With GFN1-xTB (tight binding), we obtain for a Zr atom occupying a Nb lattice site (Zr_Nb) in 1T-NbSe₂ (doped with 11.1% zirconium) (remark: doubtful: it relaxed to a cell whose proportions differ from the given one's by over 8%) a DOS near E_F (about ±0.4 eV) of 1.010 states/eV per atom.

Calculations on PbSSeSn in Cm with DFT (PBEsol) yield a K_0 of 57 GPa.

Calculations on a neutral Cd-on-Te antisite (Cd_Te) in Cd₃S₂Te in P3m1 (24-atom cell, μ_i = μ_i(pure element)) with r2SCAN+rVV10 yield a formation energy E_f of 2.9 eV.

With DFT (PBEsol), we obtain for the (1 0 0) surface of strontium titanium platinum oxide (Sr₂TiPtO₆) in I4/m (5.5 Å thick film) a theoretical minimum direct band gap of 0.468 eV.

With r2SCAN+rVV10, we obtain for magnesium chromium cobalt sulfide (Mg₂CrCo₃S₈) in R-3m (remark: not the ground state) a max. atomic spin moment m_s of 2.802 μ_B.

Calculations on a neutral vacancy on the In sublattice (V_In) (next to 2 Cl and 4 I) in ClI₃In₄ in Cmmm (32-atom cell, μ_i = μ_i(pure element)) with PET-OMat-S (machine-learned potential) (remark: doubtful: the cell's symmetry or starting geometry may have kept it from a lower structure) yield a formation energy E_f of 0.3 eV.

With r2SCAN+D4, we obtain for CsRbHgF6 in P3m1 a DOS near E_F (about ±0.4 eV) of 0.603 states/eV per atom.

With hybrid DFT (HSE06), we obtain for the (1 1 0) surface of GeO₂ in C2/m (11.3 Å thick film) a VBM depth below vacuum of 8.3 eV.

Calculations on the Pt-Al-Sn compound Pt₉AlSn₂ in P4/mmm with r2SCAN+rVV10+SOC yield a DOS near E_F (about ±0.4 eV) of 0.378 states/eV per atom.

Calculations on a film, in (100) orientation, of Au-Sn compound Au₃Sn₄ (≈8-Å-thick layer with the outermost Sn substituted by Bi, indices in the ordered crystal's lattice basis) with hybrid DFT (HSE06) yield a DOS near E_F (about ±0.2 eV) of 0.416 states/eV per atom.

Calculations on a film, in (110) orientation, of lithium nickel silicide (LiNi₂Si) (≈10-Å-thick layer) with hybrid DFT (HSE06) yield a theoretical band gap of 0.0 eV.

With r2SCAN+D3(BJ)-ATM, we obtain for a neutral vacancy on the Te sublattice (V_Te) in barium indium telluride (BaIn₂Te₄) in I422 (28-atom cell, μ_i = μ_i(pure element)) a formation energy E_f of 2.0 eV.